DFT results

Crystal	Space group	Method	Result
Cs₂MnAsO₇C	P2₁/m	r2SCAN+U	principal component of the electric field gradient at the cesium site 6.09 ×10²¹ V/m²; ηQ(Cs) 0.70; Cs NQCC (absolute value) 0.505 MHz; highest ν_NQR(Cs) 0.103 MHz; principal component of the electric field gradient at the manganese site 4.57 ×10²¹ V/m²; ηQ(Mn) 0.51
PbPd₅P	P4/mmm	r2SCAN	principal component of the electric field gradient at the lead site 10.6 ×10²¹ V/m²; ηQ(Pb) 0.00; principal component of the electric field gradient at the phosphorus site 0.45 ×10²¹ V/m²; ηQ(P) 0.00
URb₂O₂F₄	C2/m	r2SCAN	principal component of the electric field gradient at the rubidium site -2.76 ×10²¹ V/m²; ηQ(Rb) 0.49; Rb NQCC (absolute value) 8.91 MHz; highest ν_NQR(Rb) 4.63 MHz; principal component of the electric field gradient at the uranium site 85.5 ×10²¹ V/m²; ηQ(U) 0.60
Rh₄CaB	P6/mmm	r2SCAN	principal component of the electric field gradient at the boron site -0.41 ×10²¹ V/m²; ηQ(B) 0.00; B NQCC (absolute value) 0.401 MHz; highest ν_NQR(B) 0.201 MHz
Zn₂RhTi	P2₁/m	r2SCAN	principal component of the electric field gradient at the titanium site 2.27 ×10²¹ V/m²; ηQ(Ti) 0.82; Ti NQCC (absolute value) 13.5 MHz; highest ν_NQR(Ti) 2.69 MHz; principal component of the electric field gradient at the rhodium site -4.18 ×10²¹ V/m²; ηQ(Rh) 0.46
stannite-type CdCu₂GeTe₄	-	r2SCAN+rVV10	principal component of the electric field gradient at the germanium site -0.188 ×10²¹ V/m²; ηQ(Ge) 0.00; Ge NQCC (absolute value) 0.892 MHz; highest ν_NQR(Ge) 0.149 MHz; principal component of the electric field gradient at the tellurium site 42.4 ×10²¹ V/m²; ηQ(Te) 0.30
Sn₂InBa₂	C2/m	r2SCAN	principal component of the electric field gradient at the indium site 2.21 ×10²¹ V/m²; ηQ(In) 0.58; In NQCC (absolute value) 41.2 MHz; highest ν_NQR(In) 6.69 MHz
CeMnPuO6	P42nm	r2SCAN+U	principal component of the electric field gradient at the manganese site -3.06 ×10²¹ V/m²; ηQ(Mn) 0.96; Mn NQCC (absolute value) 24.4 MHz; highest ν_NQR(Mn) 6.49 MHz
GaZn₆Ru₂	C2/m	r2SCAN	principal component of the electric field gradient at the ruthenium site -6.44 ×10²¹ V/m²; ηQ(Ru) 0.99; Ru NQCC (absolute value) 71.6 MHz; highest ν_NQR(Ru) 19.0 MHz; principal component of the electric field gradient at the gallium site 12.5 ×10²¹ V/m²; ηQ(Ga) 0.19
ZnCo₂Mo	P4/mmm	r2SCAN	principal component of the electric field gradient at the molybdenum site 2.58 ×10²¹ V/m²; ηQ(Mo) 0.00; Mo NQCC (absolute value) 1.37 MHz; highest ν_NQR(Mo) 0.412 MHz; principal component of the electric field gradient at the cobalt site 0.26 ×10²¹ V/m²; ηQ(Co) 0.00
NbMgSc₂C	P4/mmm	r2SCAN	principal component of the electric field gradient at the carbon site -1.23 ×10²¹ V/m²; ηQ(C) 0.00
ZrHfB₄	P6/mmm	r2SCAN	principal component of the electric field gradient at the hafnium site 10.5 ×10²¹ V/m²; ηQ(Hf) 0.00; Hf NQCC (absolute value) 855 MHz; highest ν_NQR(Hf) 183 MHz; principal component of the electric field gradient at the zirconium site 4.13 ×10²¹ V/m²; ηQ(Zr) 0.00
OsZrAs	P6̄2m	r2SCAN	principal component of the electric field gradient at the zirconium site -4.83 ×10²¹ V/m²; ηQ(Zr) 0.57; Zr NQCC (absolute value) 20.5 MHz; highest ν_NQR(Zr) 5.84 MHz
C₁₀H₈F₅O₄Re	P1̄	r2SCAN+rVV10	principal component of the electric field gradient at the rhenium site -27.9 ×10²¹ V/m²; ηQ(Re) 0.89; Re NQCC (absolute value) 1310 MHz; highest ν_NQR(Re) 352 MHz
Ca5In2As	I4/mcm	r2SCAN	principal component of the electric field gradient at the indium site -15.4 ×10²¹ V/m²; ηQ(In) 0.28; In NQCC (absolute value) 287 MHz; highest ν_NQR(In) 47.5 MHz; principal component of the electric field gradient at the arsenic site 1.44 ×10²¹ V/m²; ηQ(As) 0.00
SnPd₇Sb₂As₂	I4/mmm	r2SCAN	principal component of the electric field gradient at the tin site 3.20 ×10²¹ V/m²; ηQ(Sn) 0.00; principal component of the electric field gradient at the antimony site -8.22 ×10²¹ V/m²; ηQ(Sb) 0.00; Sb NQCC (absolute value) 108 MHz; highest ν_NQR(Sb) 32.4 MHz